Computed values

Formula	Space group	Case	Functional	Remark	Result
tetragonal Ta2Nb2CrN5	I4mm	(110) facet, 4.3 Å film	MACE-MPA-0 (machine-learned potential)	not the ground state	surface energy γ 1.5 J m⁻²
Nb3Rh	Pm-3n	Sn substituting for Rh, 1 in 8	LDA	-	energy of substitution 0.4 eV
ZrAuCu	P-6m2	(11-20) surface, 11.2 Å film	HISS	doubtful: it includes the strain energy of another functional's geometry	surface energy γ 2.0 J m⁻²
Ca2Rh3AlSi4	P-4m2	-	PBEsol	-	density of states within about 0.4 eV of the Fermi energy 0.503 states/eV per atom
Hf4Co7Ge6	Im-3m	W substituting for Hf, 1 in 8	r2SCAN	doubtful: the cells may be in different spin or electronic states, so their differences needn't come from the stated change	energy of substitution 2.7 eV
orthorhombic Hf3Ti2W	Cmmm	-	PET-MAD-S 1.6 (machine-learned potential)	-	polycrystalline shear modulus in the Voigt-Reuss-Hill approximation 40.09 GPa; isotropic Young's modulus in the Voigt–Reuss–Hill (VRH) scheme 106.8 GPa; highest phonon frequency at q = 0 for the cell used in the calculation 192.8 cm-1; Poisson's ratio νH in the Hill approximation 0.332; longitudinal wave velocity of the polycrystalline aggregate 3.723 km s⁻¹; polycrystalline shear wave velocity 1.868 km s⁻¹
orthorhombic Au5Sb3	Pmm2	-	PBEsol	-	unit-cell parameter a 7.610 Å; cell parameter along the b axis 7.612 Å; c-axis length 2.932 Å
RbKAuBi	Ama2	-	r2SCAN	-	calculated largest gap near EF 1.213 eV; calculated occupied-unoccupied gap 1.213 eV